Calculations on subsurface O interstitial at the Sc-terminated ScSi(010) surface (c < a < b, 1.7 O nm⁻², lowest-energy position down to 2.15 Å below the surface) with rev-vdW-DF2 (remark: run without spin, though it may be magnetic) yield a maximum displacement of the host atoms of 0.41 angstrom and a strain energy in the host matrix of 0.91 eV. Calculations on the reaction 1/2 Cl2(g) → Cl(surface) on initially bare Au(100), after adsorbing 0.7 Cl per nm² (1.34 nm² cell) with RPBE//r2SCAN+rVV10 (remark: r2SCAN+rVV10 missed its lab check) yield an integral reaction energy at this coverage, averaged from zero coverage of -0.89 eV.